Compound; Space group; Case; Functional; Remark; Result
low-cristobalite SiO2(101) with 4.9 single silanol groups per square nanometre; -; "reaction O-Cu(hfac)* + N2H4 → O-Cu(NHNH2)* + Hhfac (co-reactant's ligand exchange; following O-H* + Cu(hfac)2 → O-Cu(hfac)* + Hhfac; the grafted Cu is bonded to one O of the surface), periodic surface cell, 1.63 nm²"; transition-state theory on RPBE//r2SCAN+rVV10; r2SCAN+rVV10 missed its lab check on barriers; "lg(r/s⁻¹) per free surface site, gas → TS, 1 Torr, 300 °C -3.3; lg(r/s⁻¹) per free surface site, gas → TS, 1 Torr, 400 °C -2.6; log k (base 10, s⁻¹) referenced to the adsorbed state, T = 100 °C -2.5; log k (base 10, s⁻¹) referenced to the adsorbed state, T = 200 °C 0.9; log k (base 10, s⁻¹) referenced to the adsorbed state, T = 300 °C 3.1; log k (base 10, s⁻¹) referenced to the adsorbed state, T = 400 °C 4.6"
layered hexagonal GaN doped with 33.3 cat% Gd, held flat; -; epitaxial constraint: wurtzite-phase (0001), biaxial strain +1%, single quasirandom configuration, Ga32Gd16N48; r2SCAN meta-GGA; not checked against measurements; "lattice parameter a 3.447 Å; lattice constant c 5.261 Å"
clean (-111) face of ZrO2 in the monoclinic phase; -; Zr atom (bonded to 3 N, H and 5 C, and to O of the surface) of intact adsorbed ZrCp(NMe2)3, coverage = 0.75/nm2; HSE06 ΔSCF on r2SCAN+rVV10 geometries; "its lab check passed, but had no case like this; less sure for a transition metal in a compound"; Zr 3d5/2 binding energy shift relative to the substrate peak 0.08 eV
Rh atom dissolved interstitially in amorphous GeSe2; -; εF = Eg/2, referenced to the VBM; r2SCAN meta-GGA; "not checked against measurements; a learned potential made the glass; the guest binds to a flaw of the glass in some cells; an electronic state is unsure"; ground-state charge state 0.00 e
non-crystalline In-Zn oxide of metal composition In:Zn = 1:2; -; "O atom (bonded to 1 In and 3 Zn; to 4 Zn without the defect; 2.73 Å from the defect) at an O vacancy (charge +2; the missing O was bonded to 3 In and 1 Zn; nearest metals In at 2.2 Å, Zn at 2.2 Å, In at 2.5 Å, In at 2.5 Å and Zn at 3.2 Å)"; r2SCAN meta-GGA; "such values missed their lab check; a learned potential made the glass; includes a lasting rearrangement of the glass"; "¹⁷O quadrupole coupling constant (C_Q) 2.69 MHz; electric-field-gradient (EFG) asymmetry η 0.38"
non-crystalline In-Zn oxide of metal composition In:Zn = 2:1; -; "O atom (bonded to 2 In and 2 Zn; 3.53 Å from the defect) at interstitial H (charge +1; as a hydroxyl; nearest metals Zn at 2.4 Å, Zn at 2.6 Å, In at 2.7 Å, In at 2.9 Å and In at 2.9 Å)"; LAK on r2SCAN geometries; "such values missed their lab check; a learned potential made the glass; the sign means little, as η is near 1"; ¹⁷O quadrupole coupling constant (C_Q) 3.18 MHz
vapor-phase oxidative addition (OA) step Pt(CH3)2(CO) + CH3CH2I → Pt(C2H5)(CH3)2I(CO); -; -; CCSD(T)//ωB97X-D3(BJ); "the same calculation in ωB97M-V missed its lab check on transition metals' reaction enthalpies; the path may end in a higher isomer of the product"; heat of reaction ΔH at 298 K -92.2 kJ/mol
substitutional La at the Si site near the interface between SiO2 and the polar faces of 4H-SiC; -; in 4H-SiC, 0.9 Å from C-face SiO2/4H-SiC(000-1) interface 2, site coordinated by 4 C; HISS; "one site in one model; includes a wider rearrangement of the stack; not converged with the cell's size; its depth differs with its charge"; effective correlation energy U_eff at charge state -2 -2.32 eV
RuTi; Pm-3m; Rh migration by the vacancy mechanism, starting from Rh on Ti's site and a vacancy of Ti, whose lowest pair has Rh moved to Ru's site, rich limits set by the pure elements or spontaneous vacancies, ignoring other compounds; PBEsol on r2SCAN geometries; "the same calculation in r2SCAN missed its lab check; an upper bound; diffusion in real samples may be far faster"; "Q with thermal equilibrium vacancies (Ru-rich limit) 4.77 eV; Q with thermal equilibrium vacancies (Ti-rich limit) 6.28 eV"
aqueous oxidation of the Si-Ge bond of Si(OH)2-Ge on an edge of a ten-atom cage cut from silicon and capped with H, as on a (100) face, with Si elsewhere (a cluster model of SiGe) by H2O2; -; stepwise oxidative pathway, 1 M etchant, 3 added explicit waters; r2SCAN-D4/SMD//B3LYP-D4; "this method missed its lab check; the change with temperature is unreliable; ωB97M-V's barriers for Ge and SiGe are far above those from measured etch rates"; log₁₀(k_TST/s⁻¹) per bond (80 °C, [etchant] = 1 M) 3.4
gaseous SnEtCl2; -; name: dichloro(ethyl)tin; G0W0@ωB97X-D3(BJ)//ωB97X-D3(BJ); not checked against measurements; "negative of the energy of occupied level 1 relative to vacuum, counted from the highest, degenerate levels grouped 8.8 eV; negative of the energy of occupied level 2 relative to vacuum, counted from the highest, degenerate levels grouped 10.6 eV; negative of the energy of occupied level 3 relative to vacuum, counted from the highest, degenerate levels grouped 11.2 eV; negative of the energy of occupied level 4 relative to vacuum, counted from the highest, degenerate levels grouped 11.5 eV; negative of the energy of occupied level 5 relative to vacuum, counted from the highest, degenerate levels grouped 11.8 eV; negative of the energy of occupied level 6 relative to vacuum, counted from the highest, degenerate levels grouped 12.1 eV"
Co(CH2CHCH2)(CO)3* + H* → Co(CO)3* + CH3CHCH2* on Co/Si-terminated CoSi(100) with 15.4 H/nm² precoverage; -; cell cross-section 1.56 nm^2; RPBE//rev-vdW-DF2; "the clean surface's value is doubtful; the barrier may be too low, as DFT didn't follow the whole path; only an estimate, as no saddle converged; the clean surface's cell may differ in width; further bonds break past the saddle; it binds differently on the clean surface"; transition-state energy relative to that on the clean surface, both referenced to the gas phase 1.59 eV
gas-phase protolysis SiH(N(CH3)2)3 + HI → SiHI(N(CH3)2)2 + HN(CH3)2; -; -; r2SCAN-D4//ωB97X-D3(BJ); -; heat of reaction ΔH at 298 K -25.1 kJ/mol
BN; -; struck N lattice atom, h-BN structure, bonded to 3 B, 192-atom cell, 0 K, r2SCAN+rVV10 lattice parameters, PKA direction [1 -0.27 -0.73 -0.74] in four-index notation, 64° off-bond, 0.7 Å impact parameter on the B atom 4.0 Å ahead, individual trajectory, recoil energy 29.7 eV; HSE06 on r2SCAN geometries; not checked against measurements; max. PE over trajectory frames (perfect lattice taken as zero) 23.49 eV
clean (001) face of HfO2 in the monoclinic phase; -; "surface Hf atom (bonded to 6 O; 0.8 Å below the adsorbate-free surface's top heavy atom) beside intact adsorbed iPrOH, coverage = 0.95/nm2"; PBEsol ΔSCF on r2SCAN+rVV10 geometries; "its lab check passed, but had no case like this; the surface is metastable, as it has a lower form; its calibration, in a metal, may not carry over; at best metastable, as a reacted form is lower; a bond of the surface opens; less sure for a transition metal in a compound"; Hf 4f7/2 binding energy (referenced to the vacuum level of the adsorbate-free surface, calibrated to one measured line) 21.60 eV
β-Ga2O3; C2/m; vacancy–Ca complex (v_O–Ca_Ga), Ga site with 4 O neighbours at a mean 1.84 Å and O site with 3 Ga neighbours at a mean 1.91 Å, magnetic moment 1 μ_B at q = +2 and 0 μ_B at q = +1, metastable configuration at q = +1; HISS; "the host also self-traps holes; such values missed their lab check"; vertical photoionisation energy for hole release from charge state +2 2.69 eV